DFT results

Calculations on As substituting for N (site 1 of 3) in In2Al2N3P [Pm] (1 in 12) with DFT-r2SCAN yield a unit cell dimension a of 5.844 Å, a unit cell dimension b of 3.506 Å, a c lattice constant of 6.115 Å, an avg. dopant–NN distance (4 neighbors) of 2.482 Å and a ΔV_atom/V_atom of 4.186 %.
With DFT-r2SCAN, we obtain for Sc3Pt7Si4 [P-1] a unit cell dimension a of 3.905 Å, a unit cell dimension b of 7.766 Å and a c lattice constant of 8.185 Å.
Calculations on the Sn_As defect in Ti4AuAsN2 [P-6m2, no. 187] (sublattice concentration 1/4) with DFT-r2SCAN yield a unit cell dimension a of 3.093 Å, a c lattice constant of 12.81 Å, an avg. dopant–NN distance (6 neighbors) of 2.715 Å and a ΔV_atom/V_atom of 1.331 %.
Calculations on La8GeTe4S3 [R-3m, no. 166] with DFT-r2SCAN yield a unit cell dimension a of 8.723 Å and a c lattice constant of 22.20 Å.
With DFT-PBEsol, we obtain for Ni14GaAl [P4/mmm, no. 123] a unit cell dimension a of 4.947 Å and a c lattice constant of 6.968 Å.
With DFT-r2SCAN, we obtain for the Na_V defect in CsCl-type VRu (sublattice concentration 1/16) a unit cell dimension a of 2.992 Å, an avg. dopant–NN distance (8 neighbors) of 2.664 Å and a ΔV_atom/V_atom of 0.566 %.
Calculations on Cu2In [Fd-3m, no. 227] with DFT-r2SCAN yield a unit cell dimension a of 7.056 Å.
With DFT-r2SCAN, we obtain for PdAgO2 [C2/m, no. 12] a unit cell dimension a of 13.08 Å, a unit cell dimension b of 3.031 Å, a c lattice constant of 6.172 Å, a calculated density of 7.503 g cm⁻³, an average nearest-neighbor distance ⟨d_NN⟩ of 2.029 Å and a ∠(a, c) of the conventional cell of 117.0 degrees.
With DFT-PBEsol, we obtain for the Y_La defect (20-fold site) in LaPt2Ni [C2/m, no. 12] (sublattice concentration 1/9) a unit cell dimension a of 9.317 Å, a unit cell dimension b of 5.380 Å, a c lattice constant of 8.916 Å, an avg. dopant–NN distance (20 neighbors) of 3.286 Å and a ΔV_atom/V_atom of -0.416 %.
With DFT-r2SCAN, we obtain for Cd substituting for Al in LaYPd4Al2 [P-6m2] (1 in 8) a unit cell dimension a of 4.420 Å, a c lattice constant of 9.403 Å, an avg. dopant–NN distance (6 neighbors) of 2.743 Å and a ΔV_atom/V_atom of 0.773 %.
With DFT-r2SCAN, we obtain for the P_Zn defect in LN-type ZnSnO3 (sublattice concentration 1/8) a unit cell dimension a of 5.283 Å, a c lattice constant of 14.32 Å, an avg. dopant–NN distance (3 neighbors) of 1.672 Å and a ΔV_atom/V_atom of 2.064 %.
With DFT-r2SCAN, we obtain for the Sn_Tl defect in Ra2TlTaO6 [Fm-3m, no. 225] (sublattice concentration 1/4) a unit cell dimension a of 8.520 Å, an avg. dopant–NN distance (6 neighbors) of 2.145 Å and a ΔV_atom/V_atom of 0.058 %.